DFT results

Compound	Symmetry	Theory	Remark	ω_max(Γ) [cm-1]
VAsO5	Pmn21	MACE-MPA-0+D3(BJ) (machine-learned potential)	without LO-TO splitting	1042
MoTa₂CN₂	Amm2	DFT-PBEsol	without LO-TO splitting	765
ordered Cs₀.₅Na₀.₅F	R3̄m	PET-MAD-S 1.6+D3(BJ) (machine-learned potential)	without LO-TO splitting	280
WVN₂	Imm2	MACE-MPA-0 (machine-learned potential)	without LO-TO splitting	441
WGeSi	C2/m	PET-OMAD-S (machine-learned potential)	without LO-TO splitting	381
Mg₂PCl	P6̄m2	MACE-MPA-0 (machine-learned potential)	without LO-TO splitting	306
ordered InSe₀.₅S₀.₅	R3m	SevenNet-0+D3(BJ) (machine-learned potential)	without LO-TO splitting	270
Al4SiO8	C2/m	MACE-MPA-0 (machine-learned potential)	without LO-TO splitting	897
CuAu₂Pt₃	C2/m	PET-MAD-S 1.6 (machine-learned potential)	without LO-TO splitting	197
Ni₂Fe₃	C2/m	MACE-MPA-0 (machine-learned potential)	without LO-TO splitting	230
Co₂NbScSb₂	R3m	PET-OMat-S (machine-learned potential)	without LO-TO splitting	267
Al₅Cu	P2/m	EAM (force field)	without LO-TO splitting	399
ZrPI	P3m1	DFT (LDA)	without LO-TO splitting	325
CuRh	P6̄m2	DFT-PBE	without LO-TO splitting	247
ordered Mg₀.₂₅Cd₀.₂₅Zn₀.₅S	P3m1	DFT-PBE	without LO-TO splitting	367
InAlCO	P3m1	DFT-PBEsol	without LO-TO splitting	621
NiPtV	Imm2	PET-OMat-S (machine-learned potential)	without LO-TO splitting	240
ordered PbS₀.₈Te₀.₂	C2/m	PET-OMat-S (machine-learned potential)	without LO-TO splitting	205
Ge₂BiSbTe₅	Cm	DFT-PBEsol	without LO-TO splitting	159
ordered Sn₀.₅Ge₀.₅S₀.₅Te₀.₅	R3m	DFT-PBEsol	without LO-TO splitting	194
WHfO₄	P2₁	DFT-PBE	without LO-TO splitting	738
Sc₄YN₅	C2/m	PET-OMat-S+D3(BJ) (machine-learned potential)	without LO-TO splitting	618
ScBS₃	I4̄m2	MACE-MPA-0 (machine-learned potential)	without LO-TO splitting	579
Ni₂FeMn	Pmmm	MACE-MPA-0 (machine-learned potential)	not the ground state; without LO-TO splitting	258